Simulation summary

Randomly placed Ar atoms on Ir sites in Ir (Fm-3m) (5.8 per 100 lattice sites) was studied in DFT-PBEsol, where its RMS atomic displacement from lattice sites equals 0.09 angstrom and its maximum principal strain relative to the perfect crystal at equal volume, in any cell, ±2 percentage points equals 0.2 %.